Calculated properties

## As substituting for Sn in free-standing monolayer 1T-SnSe$_2$
r²SCAN+rVV10 results
remark: a lower bound, as the guest's own compounds aren't counted; not checked against measurements
Sn-rich formation energy for charge state q = 0, with arsenic supplied from solid As: 1.66 eV
Se-rich formation energy for charge state q = 0, with arsenic supplied from solid As: 0.55 eV

## Te_S substitution with a neighbouring V_S on the far side of free-standing 1L 2H-MoS$_2$
HSE results
remark: a lower bound, as the guest's own compounds aren't counted; not checked against measurements
Mo-rich formation energy for charge state q = 0, with tellurium supplied from solid Te: 1.21 eV
S-rich formation energy for charge state q = 0, with tellurium supplied from solid Te: 4.13 eV

## Sb substituting for Hf in free-standing monolayer 1T-HfS$_2$
rev-vdW-DF2 results
remark: not checked against measurements
formation energy when neutral (from solid Sb and hcp Hf): 4.81 eV

## substrate-free 1L 2H-WS$_2$ containing an intralayer Al interstitial
r²SCAN+rVV10 results
remark: the same atoms are lower as another defect; not checked against measurements
E$_f$(q = 0), μ_Al = μ(fcc Al): 5.33 eV

## adsorbed Ti atom on free-standing monolayer 2H-WSe$_2$ under 2% biaxial compressive strain
HSE results
remark: the same atoms are lower as another defect; not checked against measurements
q = 0 formation energy w.r.t. hcp Ti: 3.12 eV

## vacancy of Sn beside an adatom of H in free-standing monolayer 1T-SnS2
rev-vdW-DF2 results
remark: not checked against measurements
neutral-defect formation energy versus H$_2$(g) and α-Sn: 3.19 eV

## Ga on B's site beside an adatom of H in free-standing monolayer h-BN
rev-vdW-DF2 results
remark: depends on the cell's size; not checked against measurements
formation energy when neutral (from solid Ga, H2 gas and α-B): 4.63 eV

## Nb on Te's site in free-standing monolayer 2H-MoTe2
r²SCAN+rVV10 results
remark: a lower bound, as the guest's own compounds aren't counted; not checked against measurements
formation energy in charge state 0, Mo-rich conditions, with Nb in equilibrium with bcc Nb: 2.91 eV
formation energy in charge state 0, Te-rich conditions, with Nb in equilibrium with bcc Nb: 3.24 eV

## C on Se's site beside a vacancy of Se across the layer in free-standing monolayer 2H-MoSe2
HSE results
remark: a lower bound, as the guest's own compounds aren't counted; not checked against measurements
neutral formation energy, Mo-rich, with C from graphite: 2.64 eV
neutral formation energy, Se-rich, with C from graphite: 4.95 eV

## Se at the S site of monolayer GeS in its puckered, phosphorene-type phase (free-standing)
HSE results
remark: not checked against measurements
ΔH$_f$ for q = 0 with solid Se and α-S as reservoirs: 0.11 eV

## OH on S's site in free-standing monolayer WSSe (Janus 2H)
r²SCAN+rVV10 results
remark: not checked against measurements
formation energy when neutral (from O2 gas, H2 gas and α-S): 0.08 eV

## H adatom defect in free-standing monolayer TiS$_3$
r²SCAN+rVV10 results
remark: depends on the cell's size; a carrier spreads over the cell; the same atoms are lower as another defect; not checked against measurements
formation energy of the neutral defect relative to gas-phase H$_2$: 0.78 eV

## S on Se's site in free-standing monolayer GeSe (puckered)
r²SCAN+rVV10 results
remark: a lower bound, as the guest's own compounds aren't counted; not checked against measurements
neutral defect formation energy under Ge-rich conditions, with μ_S referenced to α-S: -0.30 eV
neutral defect formation energy under Se-rich conditions, with μ_S referenced to α-S: -0.13 eV

## Rh on the Pt site with a neighbouring Se vacancy in a free-standing 1T-PtSe$_2$ monolayer
rev-vdW-DF2 results
remark: depends on the cell's size; not checked against measurements
formation energy when neutral (from fcc Rh, fcc Pt and solid Se): 2.02 eV